theta-aluminum oxide, Ru interstitial migration, path: the lowest for long-range travel along one line, charge +1 by r2SCAN (remark: the supercell may bias an open shell's anisotropy; a doubtful electronic state; not checked against measurements) → lowest eigenvalue of the saddle-point elastic dipole tensor relative to the orientation-averaged ground state (positive for lattice expansion) 0.2 eV, intermediate principal component of the activation elastic dipole, saddle point minus orientation-averaged ground state (positive if it expands the crystal) 3.8 eV, largest eigenvalue of ΔP_ij = P_ij(saddle) − ⟨P_ij(ground state)⟩ averaged over orientations (positive for lattice expansion) 5.2 eV
hexagonal lanthana (P-3m1), Zr interstitial migration, path: the lowest for long-range travel within one plane, charge +2 by r2SCAN (remark: a rival form or path lies close; the supercell may bias an open shell's anisotropy; not checked against measurements) → lowest eigenvalue of the saddle-point elastic dipole tensor relative to the orientation-averaged ground state (positive for lattice expansion) 0.3 eV, intermediate principal component of the activation elastic dipole, saddle point minus orientation-averaged ground state (positive if it expands the crystal) 4.1 eV, largest eigenvalue of ΔP_ij = P_ij(saddle) − ⟨P_ij(ground state)⟩ averaged over orientations (positive for lattice expansion) 25.0 eV
sinoite (disilicon dinitride oxide), Ag interstitial migration, path: the lowest for long-range travel along one line, charge +1 by HSE06 (remark: not checked against measurements) → lowest eigenvalue of the saddle-point elastic dipole tensor relative to the orientation-averaged ground state (positive for lattice expansion) 1.3 eV, intermediate principal component of the activation elastic dipole, saddle point minus orientation-averaged ground state (positive if it expands the crystal) 1.8 eV, largest eigenvalue of ΔP_ij = P_ij(saddle) − ⟨P_ij(ground state)⟩ averaged over orientations (positive for lattice expansion) 9.5 eV
cubic boron arsenide, N interstitial migration, path: the lowest for long-range travel, charge +1 by PBEsol (remark: not checked against measurements) → lowest eigenvalue of the saddle-point elastic dipole tensor relative to the orientation-averaged ground state (positive for lattice expansion) -8.3 eV, intermediate principal component of the activation elastic dipole, saddle point minus orientation-averaged ground state (positive if it expands the crystal) -4.4 eV, largest eigenvalue of ΔP_ij = P_ij(saddle) − ⟨P_ij(ground state)⟩ averaged over orientations (positive for lattice expansion) 8.5 eV
α-quartz germania, In interstitial migration, path: the lowest for long-range travel along one line, charge +3 by HSE06 (remark: a rival form or path lies close; an unconfirmed saddle; not checked against measurements) → lowest eigenvalue of the saddle-point elastic dipole tensor relative to the orientation-averaged ground state (positive for lattice expansion) -1.6 eV, intermediate principal component of the activation elastic dipole, saddle point minus orientation-averaged ground state (positive if it expands the crystal) -0.9 eV, largest eigenvalue of ΔP_ij = P_ij(saddle) − ⟨P_ij(ground state)⟩ averaged over orientations (positive for lattice expansion) 4.3 eV
rhombohedral LAO (R-3c), As interstitial migration, path: the lowest for long-range travel, charge -1 by r2SCAN (remark: rough, as the host's stress is far from linear; depends on the cell's size; a rival form or path lies close; not checked against measurements) → lowest eigenvalue of the saddle-point elastic dipole tensor relative to the orientation-averaged ground state (positive for lattice expansion) 1.5 eV, intermediate principal component of the activation elastic dipole, saddle point minus orientation-averaged ground state (positive if it expands the crystal) 12.7 eV, largest eigenvalue of ΔP_ij = P_ij(saddle) − ⟨P_ij(ground state)⟩ averaged over orientations (positive for lattice expansion) 14.1 eV
c-boron nitride, Au interstitial migration, path: the lowest for long-range travel, charge -1 by PBEsol (remark: not checked against measurements) → lowest eigenvalue of the saddle-point elastic dipole tensor relative to the orientation-averaged ground state (positive for lattice expansion) -10.5 eV, intermediate principal component of the activation elastic dipole, saddle point minus orientation-averaged ground state (positive if it expands the crystal) 4.8 eV, largest eigenvalue of ΔP_ij = P_ij(saddle) − ⟨P_ij(ground state)⟩ averaged over orientations (positive for lattice expansion) 24.4 eV
zircon-type ZrSiO4, Hf interstitial migration, path: the lowest for long-range travel along one line, charge +4 by r2SCAN (remark: not checked against measurements) → lowest eigenvalue of the saddle-point elastic dipole tensor relative to the orientation-averaged ground state (positive for lattice expansion) -20.1 eV, intermediate principal component of the activation elastic dipole, saddle point minus orientation-averaged ground state (positive if it expands the crystal) 7.0 eV, largest eigenvalue of ΔP_ij = P_ij(saddle) − ⟨P_ij(ground state)⟩ averaged over orientations (positive for lattice expansion) 13.2 eV
W (tungsten), Ta–vacancy pair moving on the W sublattice, path: the lowest for long-range travel by PBEsol (remark: this method missed its lab check) → lowest eigenvalue of the saddle-point elastic dipole tensor relative to the orientation-averaged ground state (positive for lattice expansion) -4.9 eV, intermediate principal component of the activation elastic dipole, saddle point minus orientation-averaged ground state (positive if it expands the crystal) 4.1 eV, largest eigenvalue of ΔP_ij = P_ij(saddle) − ⟨P_ij(ground state)⟩ averaged over orientations (positive for lattice expansion) 4.9 eV
zinc-blende silicon carbide, Fe interstitial migration, path: the lowest for long-range travel, charge +2 by PBEsol (remark: a change of spin could lower the barrier; not checked against measurements) → lowest eigenvalue of the saddle-point elastic dipole tensor relative to the orientation-averaged ground state (positive for lattice expansion) -0.2 eV, intermediate principal component of the activation elastic dipole, saddle point minus orientation-averaged ground state (positive if it expands the crystal) 10.9 eV, largest eigenvalue of ΔP_ij = P_ij(saddle) − ⟨P_ij(ground state)⟩ averaged over orientations (positive for lattice expansion) 21.6 eV
hafnon (hafnium orthosilicate), Sb interstitial migration, path: the lowest for long-range travel along one line, charge +3 by PBEsol (remark: a rival form or path lies close; not checked against measurements) → lowest eigenvalue of the saddle-point elastic dipole tensor relative to the orientation-averaged ground state (positive for lattice expansion) -7.6 eV, intermediate principal component of the activation elastic dipole, saddle point minus orientation-averaged ground state (positive if it expands the crystal) -5.3 eV, largest eigenvalue of ΔP_ij = P_ij(saddle) − ⟨P_ij(ground state)⟩ averaged over orientations (positive for lattice expansion) -1.2 eV
Ta (tantalum metal) (Im-3m), Cr–vacancy pair moving on the Ta sublattice, path: the lowest for long-range travel by RPBE (remark: the same calculation in PBEsol missed its lab check) → lowest eigenvalue of the saddle-point elastic dipole tensor relative to the orientation-averaged ground state (positive for lattice expansion) 4.0 eV, intermediate principal component of the activation elastic dipole, saddle point minus orientation-averaged ground state (positive if it expands the crystal) 4.0 eV, largest eigenvalue of ΔP_ij = P_ij(saddle) − ⟨P_ij(ground state)⟩ averaged over orientations (positive for lattice expansion) 4.6 eV
zinc-blende ZnS (F-43m), Ti migration by the vacancy mechanism, path: the lowest for long-range travel, on Zn's site, paired with a vacancy of Zn, charge 0 by r2SCAN (remark: a rival form or path lies close; not checked against measurements) → lowest eigenvalue of the saddle-point elastic dipole tensor relative to the orientation-averaged ground state (positive for lattice expansion) -1.6 eV, intermediate principal component of the activation elastic dipole, saddle point minus orientation-averaged ground state (positive if it expands the crystal) 3.4 eV, largest eigenvalue of ΔP_ij = P_ij(saddle) − ⟨P_ij(ground state)⟩ averaged over orientations (positive for lattice expansion) 4.5 eV
bixbyite scandia, P interstitial migration, path: the lowest for long-range travel, charge -1 by PBEsol (remark: a rival form or path lies close; not checked against measurements) → lowest eigenvalue of the saddle-point elastic dipole tensor relative to the orientation-averaged ground state (positive for lattice expansion) -7.3 eV, intermediate principal component of the activation elastic dipole, saddle point minus orientation-averaged ground state (positive if it expands the crystal) 0.5 eV, largest eigenvalue of ΔP_ij = P_ij(saddle) − ⟨P_ij(ground state)⟩ averaged over orientations (positive for lattice expansion) 14.8 eV
rock-salt tantalum monocarbide (Fm-3m), Cu–vacancy pair moving on the Ta sublattice, path: the lowest for long-range travel by PBEsol (remark: a rival form or path lies close; not checked against measurements) → lowest eigenvalue of the saddle-point elastic dipole tensor relative to the orientation-averaged ground state (positive for lattice expansion) 5.5 eV, intermediate principal component of the activation elastic dipole, saddle point minus orientation-averaged ground state (positive if it expands the crystal) 11.8 eV, largest eigenvalue of ΔP_ij = P_ij(saddle) − ⟨P_ij(ground state)⟩ averaged over orientations (positive for lattice expansion) 27.7 eV
anatase TiO2 (I41/amd), S migration by the vacancy mechanism, path: the lowest for long-range travel, on O's site, paired with a vacancy of O, charge +2 by PBEsol (remark: a rival form or path lies close; not checked against measurements) → lowest eigenvalue of the saddle-point elastic dipole tensor relative to the orientation-averaged ground state (positive for lattice expansion) -3.2 eV, intermediate principal component of the activation elastic dipole, saddle point minus orientation-averaged ground state (positive if it expands the crystal) 4.4 eV, largest eigenvalue of ΔP_ij = P_ij(saddle) − ⟨P_ij(ground state)⟩ averaged over orientations (positive for lattice expansion) 7.3 eV
diamond (carbon), N–vacancy pair moving on the C sublattice, path: the lowest for long-range travel, charge -1 by HSE06 (remark: a change of spin could lower the barrier; a rival form or path lies close; the same calculation in r2SCAN missed its lab check) → lowest eigenvalue of the saddle-point elastic dipole tensor relative to the orientation-averaged ground state (positive for lattice expansion) -21.5 eV, intermediate principal component of the activation elastic dipole, saddle point minus orientation-averaged ground state (positive if it expands the crystal) -10.1 eV, largest eigenvalue of ΔP_ij = P_ij(saddle) − ⟨P_ij(ground state)⟩ averaged over orientations (positive for lattice expansion) 33.0 eV
InP (indium(III) phosphide), Ca interstitial migration, path: the lowest for long-range travel, charge +2 by HSE06 (remark: a rival form or path lies close; the same calculation in r2SCAN missed its lab check) → lowest eigenvalue of the saddle-point elastic dipole tensor relative to the orientation-averaged ground state (positive for lattice expansion) -6.1 eV, intermediate principal component of the activation elastic dipole, saddle point minus orientation-averaged ground state (positive if it expands the crystal) 5.0 eV, largest eigenvalue of ΔP_ij = P_ij(saddle) − ⟨P_ij(ground state)⟩ averaged over orientations (positive for lattice expansion) 5.0 eV
cubic Y2O3 (Ia-3), Sb migration by the interstitial mechanism, path: the lowest for long-range travel, charge -1 by r2SCAN (remark: a rival form or path lies close; not checked against measurements) → lowest eigenvalue of the saddle-point elastic dipole tensor relative to the orientation-averaged ground state (positive for lattice expansion) -15.1 eV, intermediate principal component of the activation elastic dipole, saddle point minus orientation-averaged ground state (positive if it expands the crystal) -1.9 eV, largest eigenvalue of ΔP_ij = P_ij(saddle) − ⟨P_ij(ground state)⟩ averaged over orientations (positive for lattice expansion) 11.6 eV
theta-tantalum mononitride (P-6m2), vanadium–vacancy pair moving on the Ta sublattice, path: the lowest for long-range travel within one plane by RPBE (remark: not checked against measurements) → lowest eigenvalue of the saddle-point elastic dipole tensor relative to the orientation-averaged ground state (positive for lattice expansion) -0.3 eV, intermediate principal component of the activation elastic dipole, saddle point minus orientation-averaged ground state (positive if it expands the crystal) 3.3 eV, largest eigenvalue of ΔP_ij = P_ij(saddle) − ⟨P_ij(ground state)⟩ averaged over orientations (positive for lattice expansion) 16.9 eV
AlAs (aluminum arsenide), B interstitial migration, path: the lowest for long-range travel, charge -1 by HSE06 (remark: a rival form or path lies close; not checked against measurements) → lowest eigenvalue of the saddle-point elastic dipole tensor relative to the orientation-averaged ground state (positive for lattice expansion) -15.0 eV, intermediate principal component of the activation elastic dipole, saddle point minus orientation-averaged ground state (positive if it expands the crystal) -5.3 eV, largest eigenvalue of ΔP_ij = P_ij(saddle) − ⟨P_ij(ground state)⟩ averaged over orientations (positive for lattice expansion) 10.2 eV
CaF2 (Fm-3m), Ta migration by the interstitial mechanism, path: the lowest for long-range travel, charge +2 by PBEsol (remark: the supercell may bias an open shell's anisotropy; not checked against measurements) → lowest eigenvalue of the saddle-point elastic dipole tensor relative to the orientation-averaged ground state (positive for lattice expansion) 1.9 eV, intermediate principal component of the activation elastic dipole, saddle point minus orientation-averaged ground state (positive if it expands the crystal) 7.5 eV, largest eigenvalue of ΔP_ij = P_ij(saddle) − ⟨P_ij(ground state)⟩ averaged over orientations (positive for lattice expansion) 11.9 eV
GaP (gallium(III) phosphide), Pd interstitial migration, path: the lowest for long-range travel, charge 0 by r2SCAN (remark: not checked against measurements) → lowest eigenvalue of the saddle-point elastic dipole tensor relative to the orientation-averaged ground state (positive for lattice expansion) -0.1 eV, intermediate principal component of the activation elastic dipole, saddle point minus orientation-averaged ground state (positive if it expands the crystal) 1.8 eV, largest eigenvalue of ΔP_ij = P_ij(saddle) − ⟨P_ij(ground state)⟩ averaged over orientations (positive for lattice expansion) 3.1 eV